Calculated properties

According to PBE, neutral aluminum on the carbon site (next to 3 Nb and 3 Ti) in Ti$_{3}$NbAl$_{2}$C$_{2}$ (P3m1) (supercell of 32 atoms) has a density of states within about 0.4 eV of the Fermi level of 0.396 states/eV per atom. According to PBE, silver at the thallium position in TlIn (R$\bar{3}$m) (1-in-16 replacement) (remark: doubtful) has a density of states within about 0.4 eV of the Fermi level of 0.634 states/eV per atom. At the PBEsol level, AgHf2Sb3 (P-4m2) (remark: doubtful: the average over energy may be far from the value at the Fermi level itself, and can even change the other way) shows a density of states within about 0.4 eV of the Fermi level of 0.488 states/eV per atom. At the r²SCAN level, arsenic at the tellurium position (next to 2 Mo and 1 Re) in MoReS$_{2}$Te$_{2}$ (Imm2) (dopant: As, 25%) shows a density of states within about 0.4 eV of the Fermi level of 0.288 states/eV per atom. At the PW91 level, VCo$_{2}$Sn (Fm$\bar{3}$m) (remark: doubtful) shows a density of states within about 0.4 eV of the Fermi level of 0.857 states/eV per atom and a spin polarisation near the Fermi level of 57.10 %. According to PBEsol, lead at the titanium position (next to 6 Si, 2 Ti and 4 W) in ordered TiW$_{0.5}$Mo$_{0.5}$Si$_{2}$ (Pmm2) (1-in-8 replacement) has a density of states within about 0.4 eV of the Fermi level of 0.512 states/eV per atom. At the r2SCAN+D3(BJ) level, Cl substituting for Te in 1T-ZrTe2 (P-3m1) (1 in 18) shows a density of states within about 0.4 eV of the Fermi level of 0.264 states/eV per atom. At the PBEsol level, tantalum at the niobium position in Heusler NbRu$_{2}$Al (1-in-8 replacement) shows a density of states within about 0.4 eV of the Fermi level of 0.120 states/eV per atom. According to PBEsol, a neutral missing boron atom (3-fold site) in Ta$_{3}$B$_{4}$ (Immm) (supercell of 35 atoms) has a density of states within about 0.4 eV of the Fermi level of 0.235 states/eV per atom. At the PBE+D3(BJ) level, P substituting for Ge in SnGe (R-3m) (12.5% P) shows a density of states within about 0.4 eV of the Fermi level of 0.166 states/eV per atom. According to PBE, Fe$_{3}$Pt$_{6}$Ni$_{2}$Ag (C2/m) has a density of states within about 0.4 eV of the Fermi level of 0.911 states/eV per atom, a spin polarisation near the Fermi level of -51.15 %, a largest spin moment on one atom of 3.213 μB and an energy of mixing from FePt2Ni and FePt2Ag in the P4/mmm structure of 13.38 meV/atom. At the r²SCAN level, a neutral missing ruthenium atom (next to 1 Nb, 8 Ru and 3 Ta) in ordered Ta$_{0.5}$Nb$_{0.5}$Ru$_{3}$ (C2/m) (supercell of 32 atoms) shows a density of states within about 0.4 eV of the Fermi level of 1.005 states/eV per atom.